Crystal; Space group; Functional; Remark; Result; observed
ferroelectric lithium niobate; R3c; PBE0; -; "lattice constant a 5.132 Å; lattice constant c 13.843 Å"; a = 5.148, c = 13.863 Å (single crystal, congruent composition)
YAG (YAG); -; B3LYP; of the electrons alone, at long wavelengths; "refractive index 1.81; birefringence 0.000"; refractive index 1.833 (mean index)